At the r²SCAN+rVV10 level, a Zr atom (bonded to 3 N and 5 C, and to 2 O of the surface) of intact adsorbed ZrCp(NMe2)3 on bare, unpassivated ($\bar{1}$11) surface of the monoclinic polymorph of HfO$_{2}$ (θ = 0.76 nm⁻²) shows a min. Zr-N bond distance of 2.13 angstrom, a longest Zr–N bond length of 2.37 angstrom, a min. Zr-C bond distance of 2.55 angstrom, a longest Zr–C bond length of 2.63 angstrom, a smallest r(Zr–O) to a substrate atom of 2.20 angstrom and a longest adsorbate–surface Zr–O bond of 2.52 angstrom.